Computed values

With DFT-r2SCAN, we obtain for calcium nitride fluoride [I41/amd] a nearest-neighbour Ca–N distance of 2.36 angstrom and a nearest-neighbour Ca–F distance of 2.45 angstrom.
With DFT-r2SCAN, we obtain for Ba6Pd3Ag [P21/m] a DOS at the Fermi level of 0.65 per eV per atom.